DFT results

Formula; Symmetry; lab value; Theory; Remark; Result
Ni3Cu; C2/m; -; r2SCAN; -; "PDOS(EF) of nickel 3d orbitals per eV per atom of Ni 0.99; PDOS(EF) of copper 3d orbitals per eV per atom of Cu 0.20"
Cs4CuGe2O7; P-1; -; r2SCAN; -; "closest Ge–O contact distance 1.72 Å; closest Cu–O contact distance 1.97 Å; closest Cs–O contact distance 2.95 Å"
La6CuSn2; P-62m; -; r2SCAN; -; "PDOS(EF) of lanthanum 5d orbitals per eV per atom of La 0.85; PDOS(EF) of lanthanum 4f orbitals per eV per atom of La 0.085; PDOS(EF) of copper 3d orbitals per eV per atom of Cu 0.11; PDOS(EF) of tin 5s orbitals per eV per atom of Sn 0.010; PDOS(EF) of tin 5p orbitals per eV per atom of Sn 0.15"
Ga5Ru6Ti; Cmmm, #65; -; r2SCAN; -; "imaginary part of the dielectric constant due to interband transitions at 3 eV 19; imaginary part of the dielectric constant due to interband transitions at 5 eV 8.0"
AgHfTiZr; P4mm, #99; -; r2SCAN; -; "ε′(633 nm) -11; imaginary part of the dielectric function at 633 nm 29"
ordered BaTe0.2Se0.8; Immm, #71; -; r2SCAN+rVV10; -; "closest Ba–Se contact distance 3.28 Å; closest Ba–Te contact distance 3.35 Å"
AlCa2FeO3P; P4/nmm, #129; -; r2SCAN; -; "per-atom electron population of the occupied Fe(3d) states 6.9; normalized first moment of the occupied Fe 3d projected density of states about EF -2.75 eV; per-atom electron population of the occupied Al(3p) states 0.7; normalized first moment of the occupied Al 3p projected density of states about EF -6.09 eV; per-atom electron population of the occupied P(3p) states 4.2; normalized first moment of the occupied P 3p projected density of states about EF -3.96 eV"
AgCuHf4; P4/mmm, #123; -; r2SCAN; -; bulk modulus B 122 GPa
F6KNa2Np; R3, #146; -; HSE06; -; computed direct band gap 3.16 eV
Bi2MgRh; P-3m1, #164; -; r2SCAN; -; "magnesium electric field gradient (Vzz) -2.37 ×10²¹ V/m²; asymmetry parameter of the electric field gradient at Mg 0.00; size of the Mg NMR quadrupolar coupling CQ 11.4 MHz; Mg NQR frequency ν_NQR (highest line) 3.42 MHz; rhodium electric field gradient (Vzz) 1.40 ×10²¹ V/m²; asymmetry parameter of the electric field gradient at Rh 0.00"
Be2Br8Cs3; R-3m, #166; -; r2SCAN+rVV10; -; "saturation magnetisation μ_0M_s 0.026 T; P(EF) -82 %"
InMg3Pd2; P4/mmm, #123; -; r2SCAN; -; "volume-normalized absorption cross section of a small nanosphere in water (400–700 nm) 17 μm²/μm³; volume-normalized absorption cross section of a small nanosphere in water (700–1350 nm) 3.1 μm²/μm³"
FeO6SnSr2; P4/mmm, #123; -; r2SCAN+U; -; total magnetic moment per atom 0.40 μB/atom
LaNPdSi; P4/nmm, #129; -; r2SCAN; -; "position of the reflectivity dip 470 nm; minimum reflectance of the dip 25 %"
HLaSnZn; P4/nmm, #129; -; r2SCAN; -; "closest La–H contact distance 2.52 Å; closest Zn–Sn contact distance 2.74 Å"
PtZn5; Cmmm, #65; -; r2SCAN; -; "mean Bader atomic volume of platinum 20.2 Å³; mean Bader atomic volume of zinc 12.7 Å³"
C8H10N4NiO6S2; P-1, #2; -; r2SCAN+rVV10; -; "density-of-states mass of conduction electrons 6.9 m0; effective density of states in the conduction band at 300 K 4.6e+20 per cm³; energy distance to the next-lowest conduction band with the same spin orientation 0.42 eV; absolute energy difference between the majority- and minority-spin conduction band edges 0.79 eV; hole effective mass mh* 2.1 m0; hole density-of-states effective mass 1.7 m0"
AgPSr; P-6m2, #187; -; r2SCAN; -; "reflectance (λ = 450 nm) 45 %; reflectance (λ = 550 nm) 41 %; reflectance (λ = 633 nm) 35 %; reflectance (λ = 650 nm) 34 %"
HfNb3Zn8; P3m1, #156; -; r2SCAN; -; total magnetic moment per atom 0.00 μB/atom
Hf2Ga3; P4/m; -; r2SCAN; -; "mean Bader atomic volume of hafnium 15.8 Å³; mean Bader atomic volume of gallium 19.0 Å³"
alpha-niobium subcarbide; Pnma, #62; -; r2SCAN; -; "volume-normalized absorption cross section of a small nanosphere in water (400–700 nm) 11 μm²/μm³; volume-normalized absorption cross section of a small nanosphere in water (700–1350 nm) 4.0 μm²/μm³"
Ge3RhSr3; Cmcm, #63; -; r2SCAN; -; "reflectance (λ = 450 nm) 40 %; reflectance (λ = 550 nm) 47 %; reflectance (λ = 633 nm) 49 %; reflectance (λ = 650 nm) 48 %"
Heusler Co2FeGe; Fm-3m, #225; -; r2SCAN; -; "mean net atomic charge of Co from Bader analysis -0.16 e; mean net atomic charge of Fe from Bader analysis 0.45 e; mean net atomic charge of Ge from Bader analysis -0.14 e"
BaS2Sn; P2_1/c, #14; density = 4.6298 g/cm³ (monoclinic, from X-ray cell); r2SCAN+rVV10; -; "shear modulus G 17.1 GPa; modulus of elasticity in tension 43.9 GPa; lateral contraction ratio ν 0.28; density 4.62 g/cm3; bulk modulus −V(∂P/∂V) 31.3 GPa; universal anisotropy index A^U 1.2"
Cs2Bi2PaTe6; C2/m; -; r2SCAN+rVV10; -; "density-of-states mass of conduction electrons 2.2 m0; effective density of states in the conduction band at 300 K 8.3e+19 per cm³; energy distance to the next-lowest conduction band with the same spin orientation 0.05 eV; hole density-of-states effective mass 18 m0; Nv at 300 K 2e+21 per cm³; separation of the two highest valence bands in the VBM spin channel 1.05 eV"
ordered Sr0.8Ca0.2H2; R-3m, #166; -; r2SCAN; -; "mn* parallel to the (001) plane 0.52 m0; electron m* (∥ c) 0.55 m0"
Ce3CrRb3Se8; R-3m, #166; -; r2SCAN+rVV10; -; "closest Cr–Se contact distance 2.65 Å; closest Ce–Se contact distance 2.92 Å; closest Rb–Se contact distance 3.39 Å"
C3Ga4NTi8; P-3m1, #164; -; r2SCAN; metallic, and in good metals electrons carry most of the heat; "bulk/shear modulus ratio 1.29; longitudinal acoustic velocity 7.57 km s⁻¹; transverse elastic wave velocity vt 4.67 km s⁻¹; average speed of sound 5.16 km s⁻¹; Debye temperature 646 K; minimum lattice thermal conductivity κ_min 1.7 W/mK"
YPt2CuAl; I-4m2; -; r2SCAN; -; "mean net atomic charge of Y from Bader analysis 1.86 e; mean net atomic charge of Pt from Bader analysis -1.89 e; mean net atomic charge of Cu from Bader analysis -0.04 e; mean net atomic charge of Al from Bader analysis 1.95 e"
MgO6Sr2Tc; Fm-3m, #225; -; r2SCAN; -; cell volume per atom 12.2 Å3/atom
ordered ZnTe0.5S0.5; Cm, #8; -; r2SCAN shifted to the HSE06 gap; -; "n∞ 2.55; electronic contribution to the dielectric constant 6.50; refractive index at a wavelength of 589 nm 2.76; optical anisotropy Δn in the long-wavelength limit 0.014; double refraction for 589 nm light 0.049; photon energy at which the direct absorption coefficient reaches 1 μm⁻¹ 2.47 eV"
zirconium tungstomolybdate (ZrWMoO8); P3m1, #156; -; r2SCAN+rVV10 shifted to the HSE06 gap; -; "n∞ 2.01; electronic contribution to the dielectric constant 4.04; refractive index at a wavelength of 589 nm 2.06; optical anisotropy Δn in the long-wavelength limit 0.032; double refraction for 589 nm light 0.034; Abbe value 27"